Simulation summary

- FeB2 in P63/mmc, (10-10) surface, 4.8 Å film: optPBE-vdW workfunction 4.7 eV
- Au2InSn3 in P-6m2, hexagonal, neutral point defect In_Au (next to 1 Au, 1 In and 6 Sn), 36-atom host supercell: DFT-r2SCAN avg. 1NN radial relaxation around the defect (+ outward, − inward) 0.128 Å, maximum atomic displacement in the host lattice 0.182 Å
- As3GeRh6Sr in P-6m2, hexagonal, neutral point defect v_Rh (12-fold site), 33-atom host supercell: DFT-r2SCAN avg. 1NN radial relaxation around the defect (+ outward, − inward) -0.020 Å, maximum atomic displacement in the host lattice 0.091 Å
- Hf6Zr2CN7 in Pmmm, neutral Zr vacancy (next to 2 C and 4 N), 32-atom cell, from the pure elements: DFT-PBEsol defect formation energy 4.2 eV